First-principles data

At the r2SCAN+rVV10 level, intermetallic Nb$_2$VMn$_3$ (space group P4/mmm, #123) (+3% biaxial strain in the (110) plane) shows a cell volume per atom of 13.7 Å³ per atom.

At the WC level, cesium rubidium platinum hydride (CsRbPtH$_2$) (space group R3m, #160) shows a cell volume per atom of 28.7 Å³ per atom.

At the Stillinger-Weber (force field) level, cadmium mercury selenide (Cd$_2$HgSe$_3$) (space group Cc, #9) shows a cell volume per atom of 27.8 Å³ per atom.

At the MACE-MPA-0 (machine-learned potential) level, magnesium tin oxide (MgSnO$_3$) (space group Pnma, #62) shows a cell volume per atom of 11.4 Å³ per atom.

According to DFT-PBEsol, silver copper aluminum oxide (AgCuAl$_2$O$_4$) (space group P-6m2, #187) (-0.5% biaxial strain in the (0001) plane) has a cell volume per atom of 10.4 Å³ per atom.

According to DFT-r2SCAN, the potassium lead hafnium telluride K₂PbHfTe₄ (space group P2/m, no. 10) (at 1 GPa) has a cell volume per atom of 34.2 Å³ per atom.

At the r2SCAN+SOC level, barium strontium nickel silicide (BaSr$_3$Ni$_4$Si$_4$) (space group I4mm, #107) (+1.5% biaxial strain in the (100) plane) shows a cell volume per atom of 25.0 Å³ per atom.

At the PET-OMat-S (machine-learned potential) level, AlAsB$_5$P$_5$ (space group Pm, #6) (+2% uniaxial strain along [010]) shows a cell volume per atom of 13.6 Å³ per atom.

According to DFT-PBEsol, intermetallic Ni$_3$RhZr$_8$ (space group P422, #89) has a cell volume per atom of 18.1 Å³ per atom.

According to DFT-PBEsol, barium titanium platinum oxide (Ba$_2$TiPtO$_6$) (space group Fm-3m, #225) has a cell volume per atom of 12.6 Å³ per atom.

At the DFT (LDA) level, intermetallic CdGa$_3$ (space group P4/mmm, #123) shows a cell volume per atom of 18.1 Å³ per atom.

According to DFT-PBEsol, Ba$_2$NaOSb (space group P4/mmm, #123) has a cell volume per atom of 27.7 Å³ per atom.

At the MACE-MPA-0 (machine-learned potential) level, MnZn2CoSe4 (space group P-42m) (remark: doubtful: it relaxed to a cell whose proportions differ from the given one's by over 8%) shows a cell volume per atom of 23.2 Å³ per atom.

According to MS-B86bl, tantalum vanadium boride (TaVB$_4$) (space group P6/mmm, #191) has a cell volume per atom of 8.5 Å³ per atom.

At the DFT-r2SCAN level, Be$_4$OTe$_3$ (space group P-43m, #215) shows a cell volume per atom of 17.7 Å³ per atom.

According to r2SCAN-L, HfTi3Si2C6 (space group P3m1) (+0.75% biaxial strain in the (0001) plane) has a cell volume per atom of 12.8 Å³ per atom.